First-principles data

At the HSE06 on r2SCAN geometries level, an O atom (bonded to 4 In; 2.95 Å from the defect) at an O vacancy holding one H (charge +1; as H on metal; the missing O was bonded to 2 In, 1 Ga and 1 Zn; nearest metals In at 2.1 Å, Zn at 2.2 Å, In at 2.2 Å, Ga at 2.4 Å and In at 3.6 Å) in amorphous phase of In-Ga-Zn-O with 10:1:1 cation stoichiometry (remark: such values missed their lab check; a learned potential made the glass) shows a NQCC C_Q for ¹⁷O of 1.99 MHz.